Simulation summary

Compound & Symmetry & Method & Calculated band gap [eV] \\
\hline
CrFeB2 & Amm2 & WC & 0.00 \\
Zr3TiBi2P2 & P3m1 & PBEsol & 0.00 \\